First-principles data

monoclinic HfO₂ in P2₁/c, complex formed by an interstitial lithium atom and hafnium-site strontium (Liᵢ–Sr_Hf), net spin 0 μB at charge +1 and 1 μB at charge 0 by HSE06 (remark: one charge is never the lowest (negative U); from an extrapolated curve; such values missed their lab check) -> energy released on relaxing charge state +1 from the equilibrium geometry of charge state 0 to its own 2.64 eV
(101) face of alpha-cristobalite SiO₂ carrying 4.9 hydroxyls per square nanometre as single silanols, surface O atom (bonded to Si, and to Sb of the adsorbate; 0.3 Å below the adsorbate-free surface's top heavy atom) beside the adsorbed product of the step O-Sb(OEt)2* + H2S → O-Sb(OEt)(SH)* + EtOH (earlier: Sb(OEt)3 binds at O-H and loses OEt as EtOH), coverage 0.61 per nm² by r2SCAN+rVV10 (remark: the product may have lower forms) -> r(O-Si) 1.61 angstrom, bond length between surface O and adsorbate Sb 1.95 angstrom
corundum (Al₂O₃), complex formed by aluminum-site germanium and oxygen-site carbon (Ge_Al–C_O), charge 0, spin 1/2, about C1 symmetry, nucleus: C with 1 Ge at 1.83 Å and 3 Al at 1.91 to 2.03 Å, part of the defect and with the most spin by HSE06 -> ¹³C Fermi contact term a 45.1 MHz, anisotropic ¹³C HFC A_aniso (A∥ = A_iso + 2A_aniso) 67.0 MHz, site spin magnetisation (Voronoi-cell integration) 0.741 electrons, s-orbital spin population in the atom's PAW sphere 0.019 electrons, p-orbital spin population in the atom's PAW sphere 0.374 electrons